DFT results

diffusion of the pair of substitutional B and a vacancy on Si sites along the coincidence interface of tetragonal MoSi2(110) with N-terminated TiN(111), matched at 4:9 surface cells, rotated by 0.1°, TiN strained by 0.9% and 0.6% by r²SCAN (remark: this method missed its lab check; an idealized interface) => point-defect segregation energy from bulk MoSi₂ (negative if exothermic) -2.18 eV
diffusion of the pair of substitutional Al and a vacancy on Si sites along the (211) twin boundary in C11b MoSi2 by RPBE (remark: not checked against measurements) => point-defect segregation energy from bulk MoSi₂ (negative if exothermic) -1.22 eV